Simulation summary

Crystal; Space group; System; Theory; Energy relative to the unstrained cell [meV/atom]; Mean in-plane stress, positive in tension [GPa]
Mn2CoAl3; P4/mmm; under biaxial strain of +3% in the (001) plane; DFT (PBEsol); 10.72; 2.569